First-principles data

With r²SCAN+rVV10, we obtain for amorphous Si45N39C16 at 2.666 g/cm³ (remark: a learned potential made the glass; this method failed its lab check; its conductivities tend to be low) a kAF (T = 600 K) of 1.57 W m⁻¹ K⁻¹.